KLaTi2O6 [P4/mmm] by optB88-vdW => energy relative to the Amm2 order 20.04 meV/atom
SrBaZr₂O₆ [P4/mmm] by r2SCAN+rVV10 (remark: doubtful: it includes the strain energy of another functional's geometry) => energy relative to the Amm2 order 1.723 meV/atom